Computed values

| Compound | Space group | Theory | Result |
|---|---|---|---|
| CuSSe | Pmn21, no. 31 | r2SCAN meta-GGA | interband ε2 (0.5 eV) 21; interband ε2 (0.75 eV) 17; interband ε2 (1 eV) 11; interband ε2 (1.25 eV) 6.3; interband ε2 (1.5 eV) 4.3; interband ε2 (2 eV) 2.6 |
| AgAlCu | I4mm, no. 107 | r2SCAN meta-GGA | interband ε2 (3 eV) 13; interband ε2 (5 eV) 4.4 |